rhombohedral AcCd₂BiO₆ (R3), R3 atomic arrangement with 62% mixed pairs / r2SCAN / energy relative to the R3 order with 71% unlike pairs: -7.222 meV/atom
SrLa2SnO6 (R3), R3 order with 67% unlike pairs / HSE06 (remark: doubtful: a label or description may not fit the structure that was computed) / energy relative to the R3 order with 71% unlike pairs: -5.386 meV/atom